Calculated properties

- ThMgZn intermetallic (P-62m, #189): r2SCAN states at the Fermi level 0.49 per eV per atom
- V$_5$Ge$_2$As (I4/mcm, #140): r2SCAN absorption of a small sphere in water (400 to 700 nm) 15 μm²/μm³, absorption of a small sphere in water (700 to 1350 nm) 5.6 μm²/μm³
- BiXeF$_9$ (P-1, #2): r2SCAN+rVV10 elastic constant (C44) 8.6 GPa, elastic constant (C55) 8.5 GPa, elastic constant (C66) 18.4 GPa, elastic constant (C14) -2.6 GPa, elastic constant (C15) 2.8 GPa, elastic constant (C16) 3.9 GPa
- Sc$_2$IrPtAl$_4$ intermetallic (Amm2, #38): r2SCAN plasma frequency 4.12 eV, rms Fermi velocity 4.60 ×10⁵ m/s, resistivity times mean free path 14.4 ×10⁻¹⁶ Ω m², lowest plasma frequency 3.56 eV, highest plasma frequency 4.70 eV, resistivity times mean free path along best axis 11.9 ×10⁻¹⁶ Ω m²